{"formula": "RhCl3 on CH3-precovered Rh(111) (7.0 CH3/nm²)", "case": "in-plane cell area 1.01 nm²", "xc": "rev-vdW-DF2", "d_min(Rh_ads-Rh_surf) [angstrom]": 2.53, "d_min(Cl–Rh), adsorbate Cl to surface Rh [angstrom]": 2.40, "length of the longest Rh-Cl bond within the adsorbed species [angstrom]": 2.34}